* Cd3SeTe2 in Pmm2: r²SCAN calculated bandgap 0.90 eV
* trigonal BaSrCa2O2Te2 in P3m1, trigonal, biaxial ε∥ = +2.4%, (0001) plane: r²SCAN static k value 15.5
* orthorhombic NiSi in Pmmn, orthorhombic: GGA-PBEsol density of states N(E) averaged over approximately EF ± 0.2 eV 0.277 states/eV per atom, avg. Fermi velocity vF 5.831 10⁵ m/s, G_VRH 78.31 GPa, Hill-averaged Young's modulus 206.5 GPa, Poisson's ratio (Voigt–Reuss–Hill average) 0.319, speed of sound (longitudinal, polycrystalline) 6.790 km/s [measured: NiSi (Pnma): Young's modulus = 132 GPa (average for polycrystalline thin film)]
* orthorhombic Sr3Sn2O7 in Cmmm, orthorhombic: GGA-PBEsol (remark: without LO-TO splitting) highest optical phonon frequency at Γ 775 cm⁻¹
* hexagonal close-packed Ir, biaxial ε∥ = +3.6%, (11-20) plane: PET-OMat-S (machine-learned potential) lowest zone-centre optic mode frequency (negative when imaginary) 99.28 cm⁻¹
* Gd6As2PSb3 in C2/m: HSE net magnetic moment μ 3.50 μB per atom
* InGa2AlSb4 in R3m: HISS calculated bandgap 0.82 eV
* δ-Ga2O3, at p = 3 GPa: r²SCAN lowest zone-centre optic mode frequency (negative when imaginary) 147.2 cm⁻¹, average ε∞ 3.888, static refractive index n(0) averaged over directions 1.972, optical anisotropy Δn (ne − no) 0.000 [measured: Ga2O3 (C2/m) at ambient pressure: refractive index = 1.88 (single crystal, at 980 nm, higher of two values); Ga2O3 (β, C2/m) at ambient pressure: electronic permittivity = 3.6]
* tetragonal Li3NbO4 in I4/mmm, tetragonal, +1.5% (110) biaxial strain, out-of-plane dimension fixed: PET-OMat-S+D3(BJ) (machine-learned potential) strain energy per atom 3.484 meV atom⁻¹, mean in-plane stress (negative in compression) 4.183 GPa
* Ti2Co in I4/mmm, at 2 GPa: GGA-PBEsol net magnetic moment μ 0.06 μB per atom
* orthorhombic WAlS4 in Cmmm, orthorhombic, [100]–[001] shear strain: +5.4%: LDA density of states N(E) averaged over approximately EF ± 0.2 eV 0.603 states/eV per atom, strain energy per atom 11.59 meV atom⁻¹, shearing stress (τ) 3.716 GPa
* tetragonal Ni3Sb in I4/mmm, tetragonal: r²SCAN phonon resistivity ρph perpendicular to c at T = 300 K 15.13 μΩ cm, c-axis electron-phonon resistivity at 300 K 11.11 μΩ cm, λep 0.294, electron mean free path λ (300 K) 6.191 nm